Zr5N2 (1 0 0) (C2/c) / DFT (PBEsol) / E_vac − EF: 3.1 eV
TbAu2Al2 (1 1 2) (P4/nmm) / r2SCAN meta-GGA / E_vac − EF: 4.1 eV